Task: estimate the PBE result for a (100)-oriented BaSrCuO<sub>3</sub> surface [#59] (3.7 Å film).
Answer: surface energy 0.65 J/m²

Task: estimate the SevenNet-0 (machine-learned potential) result for a (100)-oriented Fe<sub>3</sub>PtNi<sub>2</sub> surface [#65] (5.5 Å film).
Answer: surface energy 1.88 J/m²

Q: What does MACE-MPA-0 (machine-learned potential) give for a (100)-oriented Co<sub>2</sub>CSe surface [#31] (4.2 Å film)?
A: The surface energy is 0.87 J/m².

Task: estimate the PBEsol result for a (100)-oriented ε-Ag<sub>3</sub>Sn surface (4.8 Å film).
Answer: surface energy 0.79 J/m²

Task: estimate the PBEsol result for the (010) surface of BiSb3SeTe5 [Cm] (6.4 Å film).
Answer: surface energy 0.39 J/m²

Q: What does PBE give for a (100)-oriented Co<sub>2</sub>NiSi<sub>6</sub> surface [#139] (5.7 Å film)?
A: The surface energy is 1.62 J/m².

Task: estimate the PET-OMat-S+D3(BJ) (machine-learned potential) result for a (110)-oriented surface of sinoite (disilicon dinitride oxide) (18.9 Å film).
Answer: surface energy 2.13 J/m²

Q: What does MACE-MPA-0 (machine-learned potential) give for a (001)-oriented Li<sub>2</sub>MnCoAs<sub>2</sub> surface [#115] (12.5 Å film)?
A: The surface energy is 0.32 J/m².

Q: What does PBEsol give for the (11-20) surface of In3Ga2As5 [Cm] (6.3 Å film)?
A: The surface energy is 0.59 J/m².

Q: What does PBEsol give for a (10-11)-oriented InGaO<sub>3</sub> surface [#148] (8.6 Å film)?
A: The surface energy is 1.65 J/m².

Task: estimate the LDA result for a (001)-oriented RuPd<sub>2</sub>NiGe<sub>2</sub> surface [#115] (13.0 Å film) (remark: doubtful: it includes the strain energy of another functional's geometry).
Answer: surface energy 1.57 J/m²

Q: What does PBEsol give for a (11-20)-oriented Al<sub>5</sub>P<sub>3</sub>As<sub>2</sub> surface [#160] (7.9 Å film)?
A: The surface energy is 0.88 J/m².

Task: estimate the PBE result for a (001)-oriented silver pertechnetate surface [#88] (11.1 Å film) (remark: doubtful: it includes the strain energy of another functional's geometry).
Answer: surface energy -0.03 J/m²

Task: estimate the PBEsol result for a (11-20)-oriented In<sub>5</sub>P<sub>3</sub>As<sub>2</sub> surface [#160] (6.3 Å film).
Answer: surface energy 0.65 J/m²

Q: What does PBE+D3(BJ) give for a (10-10)-oriented wurtzite aluminum arsenide surface [#186] (6.9 Å film) (remark: doubtful: it includes the strain energy of another functional's geometry)?
A: The surface energy is 0.88 J/m².

Task: estimate the PBE result for the (100) surface of Zn5S4Te [I-4m2] (4.0 Å film).
Answer: surface energy 0.26 J/m²